Formula  Symmetry  Case  Method  Result
Gd2Sn  P63/mmc  (21-30) surface plane  r²SCAN  workfunction 3.40 eV
ZrTi2O  Cmmm  (001) surface plane  r²SCAN+rVV10  surface energy per unit area 2.59 J/m2